Simulation summary

r²SCAN gives an O vacancy near the interface of SiO2 on Si0.75Ge0.25(110) at the in-plane lattice constant of Si (a-SiO2 side, 2.6 Å from interface 2, site with 2 Si nearest neighbors) (remark: one site in one model; one charge is only metastable; its rebonding leaves an atom further out short of a bond; the same calculation in HSE06 missed its lab check) an ε(+2/0) − E_VBM, Si0.75Ge0.25 of -0.78 eV.